Cd4Zn4S7Se [P3m1], on the lattice of Mg4Zn4S7Se
functional: DFT-PBEsol
remark: without LO-TO splitting
ω$_{max}$(Γ): 357 cm-1

Ga$_{4}$Al$_{3}$PAs$_{6}$ [#160], fixed In$_{4}$Al$_{3}$PAs$_{6}$ cell
functional: DFT-PBEsol
remark: without LO-TO splitting
ω$_{max}$(Γ): 355 cm-1

InGa$_{6}$P$_{5}$As$_{2}$ [#160], uniaxial [11$\bar{2}$0] strain of -0.75%
functional: DFT-PBEsol
remark: without LO-TO splitting
ω$_{max}$(Γ): 375 cm-1

NiSnSb [#166]
functional: DFT-PBEsol
remark: without LO-TO splitting
ω$_{max}$(Γ): 166 cm-1